First-principles data

Task: estimate the r²SCAN result for RbInClBr (#99).
Answer: hole conductivity effective mass (directional harmonic mean) 1.206 m_0

Q: What does SCAN give for HfMoN2 (P-3m1)?
A: The density of states N(E) averaged over approximately EF ± 0.2 eV is 0.308 states/eV per atom.

Q: What does PET-OMat-S (machine-learned potential) give for CoPtCu (#107)?
A: The elastic constant C44 is 109.1 GPa, the Poisson's ratio (Hill) is 0.302, the polycrystalline longitudinal sound velocity is 4.627 km s⁻¹, the polycrystalline transverse sound velocity is 2.465 km s⁻¹ and the Debye temperature ΘD from the average sound velocity is 349.0 K.

Task: estimate the r²SCAN result for KLaHf2O6 (Fm-3m).
Answer: B0 180 GPa